First-principles data

[PBEsol] V2ScYO8 in #82, (001)-plane biaxial strain: -0.75%: total energy per atom referenced to zero strain = 1.182 meV/atom, avg. in-plane stress (+ = tension) = -2.331 GPa
[PBEsol] B3NP2 in #44, uniaxially strained by +3% along [010]: total energy per atom referenced to zero strain = 11.97 meV/atom, σ (uniaxial, tension positive) = 13.22 GPa
[PBEsol+U] anatase titanium dioxide, uniaxially strained by +1.5% along [100]: total energy per atom referenced to zero strain = 2.114 meV/atom, σ (uniaxial, tension positive) = 4.115 GPa
[PBEsol] ordered Sn0.5Ge0.5O2 in #119, (001)-plane biaxial strain: +2%: total energy per atom referenced to zero strain = 6.596 meV/atom, avg. in-plane stress (+ = tension) = 4.501 GPa